First-principles data

At the DFT-r2SCAN level, Y2PtPd3In2 (P3m1) shows a density of states within about 0.4 eV of the Fermi level of 0.521 states/eV per atom. At the rSCAN level, trigonal Ga₂Al₄N₅P (P3m1) shows a density of states within about 0.4 eV of the Fermi level of 0.042 states/eV per atom. At the DFT-HSE06 level, neutral Cu in an interstitial position (Cuᵢ) in rhombohedral La₆ZrO₁₂ (R3̄) (supercell size: 38 atoms) shows a density of states within about 0.4 eV of the Fermi level of 0.009 states/eV per atom, a net spin moment of the cell of 1 μB and a largest spin moment on one atom of 0.543 μB. At the DFT-r2SCAN level, a Ge substitutional on In (Ge_In) (next to 3 Cu and 7 Ni) in monoclinic Ni₅Cu₃In₄ (P2/m) (1/8 substitution) shows a density of states within about 0.4 eV of the Fermi level of 0.486 states/eV per atom. At the MS2 level, a neutral Nb-on-Y antisite (Nb_Y) in tetragonal Y₂TiNbGe₂ (P4̄m2) (supercell size: 24 atoms) shows a density of states within about 0.4 eV of the Fermi level of 0.771 states/eV per atom. At the HSE12 level, a neutral Ca-site vacancy (V_Ca) (16-fold site) in monoclinic Ca₃Ni₆Cu₂Al (C2/m) (supercell size: 36 atoms) shows a density of states within about 0.4 eV of the Fermi level of 0.292 states/eV per atom. At the MS1 level, rhombohedral Y₈GeAs₃Te₃ (R3̄m) shows a density of states within about 0.4 eV of the Fermi level of 0.392 states/eV per atom. At the r2SCAN+SOC level, a neutral Ru-site vacancy (V_Ru) in tetragonal Ru₂GeSn (P4/mmm) (supercell size: 32 atoms) shows a density of states within about 0.4 eV of the Fermi level of 0.321 states/eV per atom. According to r2SCAN+D4, a Si substitutional on Al (Si_Al) (5-fold site) in tetragonal BaAl₄ (I4/mmm) (doped at 1 in 20, biaxially strained by -1.5% in the (001) plane) has a density of states within about 0.4 eV of the Fermi level of 0.314 states/eV per atom. At the DFT-r2SCAN level, Sc2BiSbS4 (C2) shows a density of states within about 0.4 eV of the Fermi level of 0.140 states/eV per atom and a highest zone-centre vibration of the computed cell of 355.1 cm⁻¹. At the vdW-DF3-opt1 level, a Li substitutional on Pd (Li_Pd) in kotulskite (PdTe) (P6₃/mmc) (1/16 substitution) shows a density of states within about 0.4 eV of the Fermi level of 0.517 states/eV per atom. At the DFT (LDA) level, a neutral In vacancy (site 5 of 7) in In7N6As (P1) (28-atom cell) shows a density of states within about 0.4 eV of the Fermi level of 0.257 states/eV per atom. At the r2SCAN+rVV10 level, CuFeCoGe2 (Pmma) shows a density of states within about 0.4 eV of the Fermi level of 0.557 states/eV per atom. According to AM05, a neutral Mg-on-Zn antisite (Mg_Zn) in trigonal Mg₇Zn (P3m1) (supercell size: 72 atoms) has a density of states within about 0.4 eV of the Fermi level of 0.362 states/eV per atom. At the DFT-HSE06 level, a Bi substitutional on Fe (Bi_Fe) in L12 Fe₃Ge (dopant: Bi, 8.33%) shows a density of states within about 0.4 eV of the Fermi level of 0.285 states/eV per atom, a spin polarisation near the Fermi level of -17.36 %, a net spin moment of the cell of 32.87 μB and a largest spin moment on one atom of 3.150 μB. According to HISS, a neutral Y-site vacancy (V_Y) (site 2 of 2) in monoclinic Y₃Ni₇Ge₄ (C2/m) (supercell size: 28 atoms) has a density of states within about 0.4 eV of the Fermi level of 0.422 states/eV per atom. At the DFT (LDA) level, rhombohedral Pt₃Ag₅ (R3̄m) shows a density of states within about 0.4 eV of the Fermi level of 0.442 states/eV per atom. According to HSEsol, rhombohedral Sn₆CuAg₅ (R3̄) has a density of states within about 0.4 eV of the Fermi level of 0.315 states/eV per atom. At the SOGGA level, Hf3CuZn8 (Cm) shows a density of states within about 0.4 eV of the Fermi level of 0.610 states/eV per atom. At the WC level, Sc6MnZnN2 (R32) shows a density of states within about 0.4 eV of the Fermi level of 0.873 states/eV per atom, a spin polarisation near the Fermi level of -19.97 % and a largest spin moment on one atom of 3.370 μB. At the OFR2 level, a neutral N interstitial in Zr8N7 (C2/m) (30-atom cell) shows a density of states within about 0.4 eV of the Fermi level of 0.345 states/eV per atom. At the DFT-PBEsol level, a neutral Ir vacancy in Sc3Ir2Sn (P4/mmm) (24-atom cell) shows a density of states within about 0.4 eV of the Fermi level of 0.587 states/eV per atom. According to r2SCAN+SOC, a Ga substitutional on Ge (Ga_Ge) in tetragonal ZrCuGe (I4/mmm) (dopant: Ga, 10%) has a density of states within about 0.4 eV of the Fermi level of 0.360 states/eV per atom. According to r2SCAN+SOC, a Cd substitutional on Mg (Cd_Mg) in tetragonal Mg₂YPd₅ (I4/mmm) (1/8 substitution) has a density of states within about 0.4 eV of the Fermi level of 0.323 states/eV per atom.